| Compound | Symmetry | System | Method | Remark | Result |
|---|---|---|---|---|---|
| PuCoC2 | Amm2 | - | r2SCAN-L | - | net magnetization 1.20 μ_B/atom |
| RhCu₃Ga₃(0001) surface | P6₃/m, No. 176 | d_slab = 6.2 Å | r2SCAN | - | work function φ 4.71 eV |
| Si8C5Ge3 | Cm | - | rev-vdW-DF2 | - | density of states within about 0.4 eV of the Fermi energy 0.122 states/eV per atom |
| TaNb₂Mo₃(001) surface | Pmma, No. 51 | d_slab = 9.6 Å | PBEsol | - | surface energy σ 3.58 J/m2 |
| InGa₄As₄Sb(100) surface | Imm2, No. 44 | d_slab = 8.3 Å | HSE06 | - | calculated band gap 1.34 eV |
| ZrTa₂Ir₂Ga₂(101̄1) surface | R3̄m, No. 166 | d_slab = 11.1 Å | r2SCAN+SOC | doubtful: it includes the strain energy of another functional's geometry | surface energy σ 2.37 J/m2 |
| ZrNbGa(100) surface | I4/mmm, No. 139 | d_slab = 5.7 Å | r2SCAN | - | work function φ 3.67 eV |
| Au₅Zn₄Ge(110) surface | P4/mmm, No. 123 | d_slab = 9.1 Å | PBEsol | doubtful | density of states within about 0.2 eV of the Fermi energy 0.297 states/eV per atom |
| SmScSi(001) surface | I4/mmm, No. 139 | d_slab = 7.8 Å | PBEsol | - | net magnetization 1.98 μ_B/atom |
| Cd₃HgZn₂Te₆ | P1, No. 1 | neutral missing tellurium atom (VTe) (site 6 of 6), 36 atoms per supercell, pure elements as reference | r2SCAN | - | E_f 1.73 eV |
| WMo₂Se₆ | Cm, No. 8 | 2D slab, 1 ML | r2SCAN+D3(BJ) | - | IP 5.47 eV |
| Mg₄Pt₅Cu | P4/mmm, No. 123 | neutral copper on the magnesium site (CuMg) (site 1 of 2), 40 atoms per supercell, pure elements as reference | PET-OMAD-S (machine-learned potential) | - | E_f 1.27 eV |
| NiAgIn2 | Imm2 | (010) surface, 6.5 Å film | HSE06 | doubtful: it includes the strain energy of another functional's geometry | surface energy σ 0.89 J/m2 |
| Ir₃CoSi₂(110) surface | Pmc2₁, No. 26 | d_slab = 6.9 Å | HSEsol | - | density of states within about 0.2 eV of the Fermi energy 0.335 states/eV per atom; spin polarization near the Fermi level 1.06 %; largest on-site spin moment 2.099 μB |
| Nb₃CrAl₂C₂ | P3m1, No. 156 | substitutional zinc on the aluminum site (ZnAl) (15-fold site), 1 out of 8 | r2SCAN | - | substitution energy E_sub 0.56 eV |
| LaAlB₂O₆ | R3̄, No. 148 | substitutional sulfur on the oxygen site (SO), 16.7% S substitution | HSE06 | - | calculated largest gap near EF 5.289 eV; calculated E_LUMO − E_HOMO 5.289 eV |
| Ta₅Ti | P6̄m2, No. 187 | - | vdW-DF2 | doubtful: it includes the strain energy of another functional's geometry | formation energy per atom 0.22 eV per atom |
| Cs₂KCrBr₆(110) surface | Fm3̄m, No. 225 | d_slab = 7.9 Å | PBEsol | - | surface energy σ 0.14 J/m2 |
| Rh₄Ge₃Si | Pm, No. 6 | substitutional aluminum on the germanium site (AlGe) (site 3 of 3), 1 out of 12 | MACE-MPA-0 (machine-learned potential) | - | substitution energy E_sub -0.54 eV |
| NiCu₂(0001) surface | P3̄m1, No. 164 | d_slab = 12.2 Å | MS-B86bl | - | density of states within about 0.2 eV of the Fermi energy 0.598 states/eV per atom |
| YZrZn₂ | - | (110)-oriented slab, around 7 Å in thickness, indices relative to the ordered structure's axes | HSE06 | - | density of states within about 0.2 eV of the Fermi energy 0.849 states/eV per atom |
| ZrTi3N4 | I4/mmm | (100) surface, 6.5 Å film | SevenNet-0 (machine-learned potential) | - | surface energy σ 1.35 J/m2 |
| Sc4ZrNi5 | P4/mmm | (101) surface, 12.2 Å film | WC | - | work function φ 3.13 eV |
| CaScPt2Al | I-4m2 | (100) surface, 6.2 Å film | HSEsol | doubtful: it includes the strain energy of another functional's geometry | surface energy σ 1.27 J/m2 |